Simulation summary

formula & space group & theory & G [GPa] & Young's modulus of elasticity [GPa] \\
\hline
Ca2Fe2O5 & R-3m & r2SCAN+U & 57 & 151 \\